{"formula": "monoclinic SnSi2Ge3", "sg": "Cc", "xc": "PBE+SOC", "orientationally averaged effective hole mass (harmonic average) [m_e]": 0.096}
{"formula": "tetragonal K2FeP2O7", "sg": "P-421m", "xc": "PBE+U", "V/N [Å^3/atom]": 15.8}
{"formula": "cubic perovskite PbMoO3", "sg": "Pm-3m", "case": "P = 2 GPa", "xc": "LDA", "V/N [Å^3/atom]": 12.2}
{"formula": "trigonal YNdO3", "sg": "P3m1", "case": "at the lattice parameters of LaNdO3", "xc": "PBE", "maximum local spin moment [Bohr magnetons]": 2.841}
{"formula": "tetragonal HgP2", "sg": "P43212", "xc": "PBEsol", "ρ_calc [g cm⁻³]": 6.418, "⟨d_NN⟩ [Å]": 2.282, "a-axis lattice constant [Å]": 5.259, "unit cell dimension c [Å]": 19.65, "average distance from the Hg site to its 4 nearest neighbors [Å]": 2.551}
{"formula": "trigonal Hf2TiCN2", "sg": "P-3m1", "xc": "SevenNet-0 (machine-learned potential)", "modulus of rigidity (Hill average) [GPa]": 128.4, "Young's modulus E in the Hill approximation [GPa]": 338.0, "elastic stiffness constant C11 [GPa]": 465.8, "elastic stiffness constant C12 [GPa]": 219.9, "elastic stiffness constant C13 [GPa]": 237.1, "elastic stiffness constant C33 [GPa]": 438.5}
{"formula": "tetragonal Y2ScInN4", "sg": "I-4m2", "xc": "PBEsol", "Debye temperature from elastic wave velocities [K]": 584.9}
{"formula": "cubic DyAl", "sg": "Pm-3m", "xc": "PBE", "magnetization M [μ_B/atom]": 2.41}
{"formula": "orthorhombic Mo3VS8", "sg": "Pmm2", "case": "-0.5% (010) biaxial strain", "xc": "PBE+D3(BJ)", "d_max from V to its first coordination shell [Å]": 2.349, "ε_⊥ (normal to the (010) plane) [%]": 0.168}
{"formula": "cubic KBiTi2O6", "sg": "Fm-3m", "case": "at the lattice parameters of KBiZr2O6", "xc": "r2SCAN", "⟨d_NN⟩ [Å]": 2.239, "average distance from the Ti site to its 6 nearest neighbors [Å]": 2.068}
{"formula": "cubic KO4Cl", "sg": "F-43m", "case": "P = 4.5 GPa", "xc": "PBE", "a-axis lattice constant [Å]": 7.195, "ρ_calc [g cm⁻³]": 2.470, "⟨d_NN⟩ [Å]": 1.715, "minimum first-shell distance around Cl [Å]": 1.457, "d_max from Cl to its first coordination shell [Å]": 1.457, "relative change in volume ΔV/V_0 [%]": -16.18, "expt.": "KO4Cl (cubic KO4Cl type, F-43m) at ambient pressure: a = 7.47 Å (form stable above 295 C); KO4Cl (cubic, F-43m) at ambient pressure: density = 2.177 g/cm³ (613 K, X-ray density, X-ray powder diffraction)"}
{"formula": "inverse spinel MgGa2O4", "sg": "Imma", "case": "-0.8% [010] uniaxial strain", "xc": "r2SCAN", "a-axis lattice constant [Å]": 5.817, "unit cell dimension b [Å]": 5.851, "unit cell dimension c [Å]": 8.273, "ρ_calc [g cm⁻³]": 5.372, "⟨d_NN⟩ [Å]": 1.905, "minimum first-shell distance around Ga [Å]": 1.851, "expt.": "unstrained MgGa2O4 (spinel, Fd-3m): density = 5.317 g/cm³ (single crystal, X-ray density)"}
{"formula": "monoclinic HfSnGeSi3N8", "sg": "Pm", "case": "P = 6 GPa", "xc": "PBEsol", "theoretical lowest direct bandgap [eV]": 2.030}
{"formula": "trigonal SnGe9Si2", "sg": "P3m1", "case": "+1.2% (0001) biaxial strain", "xc": "LDA", "theoretical bandgap energy [eV]": 0.00}
{"formula": "fcc YH2", "xc": "WC", "D(E) averaged from about 0.2 eV below to about 0.2 eV above E_F [states/eV per atom]": 0.233, "average Fermi velocity [10⁵ m/s]": 6.215}
{"formula": "anatase (TiO2)", "case": "-3% (110) biaxial strain", "xc": "PBEsol", "ε_⊥ (normal to the (110) plane) [%]": 3.284}
{"formula": "tetragonal La2FeAlO6", "sg": "P4/mmm", "xc": "MACE-MPA-0 (machine-learned potential)", "bulk modulus B_0 [GPa]": 178}
{"formula": "rhombohedral ordered Ge0.25Si0.75", "sg": "R3m", "case": "P = 1 GPa", "xc": "B3PW91", "theoretical bandgap energy [eV]": 1.63}
{"formula": "orthorhombic Cu2InGaO4", "sg": "Pnnm", "case": "+2% (100) biaxial strain", "xc": "PBE", "V/N [Å^3/atom]": 13.1}
{"formula": "tetragonal ordered Sn0.5Ge0.5Pb3", "sg": "P-42m", "case": "+1.5% (001) biaxial strain", "xc": "PBEsol", "D(E) averaged from about 0.2 eV below to about 0.2 eV above E_F [states/eV per atom]": 0.260}
{"formula": "NiInSi", "sg": "I4mm", "xc": "rev-vdW-DF2", "ρ_calc [g cm⁻³]": 6.866, "⟨d_NN⟩ [Å]": 2.552, "a-axis lattice constant [Å]": 2.948, "unit cell dimension c [Å]": 11.22, "average distance from the Ni site to its 4 nearest neighbors [Å]": 2.384}
{"formula": "rhombohedral ScBi2FeO6", "sg": "R3", "case": "+0.75% (0001) biaxial strain", "xc": "PBEsol", "remark": "not the ground state", "V/N [Å^3/atom]": 13.0}
{"formula": "tetragonal K2TaNbS6", "sg": "P4/mmm", "xc": "SevenNet-0 (machine-learned potential)", "remark": "without LO-TO splitting", "top zone-centre optical mode [cm^-1]": 336}
{"formula": "hexagonal NaSb", "sg": "P63/mmc", "case": "NiAs-type before relaxation", "xc": "PBEsol+D3(BJ)", "D(E) averaged from about 0.2 eV below to about 0.2 eV above E_F [states/eV per atom]": 0.531}